crystal; case; theory; remark; result
a shorted capacitor of monoclinic (P21/c) Hf0.5Zr0.5O2 (001) between Mo(110) electrodes; 8 cation planes thick, ordered alloy, clamped to the polar phase's lattice, twofold axis a along the polar phase's long axis, bcc Mo strained to fit the film, abrupt single-domain model; r2SCAN+rVV10; not checked against measurements; "E(capacitor) − E(same capacitor, polar film) -10 meV per formula unit; part of the energy relative to the polar capacitor that comes from the two interfaces and the field 0.23 J/m²"
OSG (SiCOH) with two methyl groups per three Si atoms (modeled as Si27C18O45H54); reaction Si-O + H2S → Si-SH + H-O of one molecule with one Si-O bond, once the molecule has reacted with one 1.63 Å bond between the attacked Si (bonded to 4 O) and the leaving O (bonded to 2 Si, bond angle 126°), selected for its low transition state; r2SCAN+rVV10; the glass is a bond-switching model; "internuclear distance r between the attacked silicon and the leaving oxygen 3.76 Å; Si–S_mol distance at the attacked Si 2.13 Å; separation between the incoming molecule's S and the transferred H 2.71 Å; distance between the leaving O and the transferred H 0.97 Å"
H at an interstitial site in amorphous In-Ga-Zn oxide (In:Ga:Zn = 2:1:1 at. ratio); independent structural model 7 with 171 atoms; HISS + transition-state theory with r2SCAN prefactors; "a learned potential made the glass; the activation energy is too high, to judge by measurements"; "activation energy of the defect diffusion coefficient, charge +1, 100–400 °C 1.23 eV; log10 of the frequency factor D0 for diffusion in cm²/s, charge +1, 100–400 °C -1.1"
C replacing Si at the (111) twin boundary in NiSi with the MnP structure; solute replacing Si at 1.1 Å from the GB plane, coverage of 1 atom per 1.14 nm²; r2SCAN meta-GGA; not checked against measurements; ΔE_seg from a substitutional site in bulk NiSi (negative = attractive) -1.15 eV
amorphous SiO2 with 4.1 OH per nm²; "band of the bend of OH bonded to Si (mixed with the Si-O stretch of OH bonded to Si; motion of the slab's own bonds; one mode per cell) at the reacting site after the step O-H* + Si(nPr)Cl3 → O-Si(nPr)Cl2* + HCl, 1.5 nm² cell"; rev-vdW-DF2; "such values missed their lab check in r2SCAN+rVV10; one small patch, and a learned potential made the glass; the product may have lower forms"; harmonic vibrational frequency 943 1/cm
adsorbate-free Co(0001); C atom (bonded to H and 2 C, and to 2 Co of the surface) of intact adsorbed acetylacetone (enol), θ = 1.19 nm⁻²; r2SCAN+rVV10; -; "internuclear distance of the carbon-hydrogen bond 1.10 Å; min. C-C bond distance 1.46 Å; d_max(C–C) 1.47 Å; shortest C(adsorbate)–Co(surface) bond length 2.19 Å; longest C–Co bond length to the surface 2.31 Å; height relative to the topmost heavy atom of the surface before adsorption 1.9 Å"
fluorinated wurtzite ZnO (10-10) surface with an F coverage of 11.9 nm⁻²; ligand transfer F* + AlCl3 → Cl* + AlFCl2, which hands Cl to a top Zn atom (originally bonded to 4 F and 1 O), 1.34 nm² supercell; r2SCAN+rVV10; "not checked against measurements; a ligand has nearly transferred in the adsorbed state; the surface is metastable, as it has a lower form"; binding energy of the reactant on the surface before reaction (negative if bound) -2.24 eV
gaseous [Ag(iPr-fmd)]2; iPr-fmd: N,N'-diisopropylformamidinato; PBE0-D3(BJ); -; "electric dipole moment 0.00 D; E_HOMO -5.43 eV; theoretical frontier orbital energy gap 5.21 eV; E_ZPE 1139.0 kJ mol⁻¹; standard entropy S° at 298 K 722 J/(mol K); harmonic wavenumber of the strongest infrared band 1676 1/cm"